Simulation summary

zinc-blende InP, phosphorus-on-indium antisite next to magnesium at the indium position, charge 0, spin 1/2, about C1 symmetry, nucleus: In with 4 P at 2.54 to 2.61 Å, 6.43 Å from the atom with the most spin | DFT-HSE06 (remark: the isotropic part lacks core polarization) | principal ¹¹⁵In hyperfine coupling constant of smallest magnitude: 114 MHz | principal ¹¹⁵In hyperfine coupling constant of intermediate magnitude: 117 MHz | largest-magnitude principal value of the ¹¹⁵In hyperfine tensor: 133 MHz
bixbyite In2O3 (#206), molybdenum at the indium position, charge +1, spin 1, on the In site with 6 O at a mean 2.19 Å, about C2 symmetry, nucleus: In with 6 O at 2.13 to 2.28 Å, 3.85 Å from the atom with the most spin, mean of 2 alike | DFT-HSE06 (remark: rough, as it's sensitive to the k-mesh; the isotropic part lacks core polarization) | principal ¹¹⁵In hyperfine coupling constant of smallest magnitude: 20.7 MHz | principal ¹¹⁵In hyperfine coupling constant of intermediate magnitude: 20.8 MHz | largest-magnitude principal value of the ¹¹⁵In hyperfine tensor: 23.6 MHz